crystal & symmetry & system & functional & result \\
\hline
SnGeTeSe & Cm, #8 & 4 + 4 superlattice & PET-MAD-S 1.6 (machine-learned potential) & volume 28.3 Å³ per atom \\
MoTe2 & - & sheet, two layers, parallel, Te over a hollow & LDA & binding energy per unit area between the two layers 0.218 J/m² \\